Simulation summary

formula  symmetry  case  method  Ta donor level below the conduction band minimum (HSE06) [eV]  defect acceptor charge transition level (CTL) relative to E_V from the HSE06 hybrid functional [eV]  deepest defect energy level above the VBM or below the CBM, whichever is closer (DFT-HSE06) [eV]
orthorhombic HfCdBaTe₄  Ama2, no. 40  Ta dopant on a Hf site  the study of a defect in HSE06 (with r2SCAN+rVV10's lattice and size correction)  1.11  2.27  1.11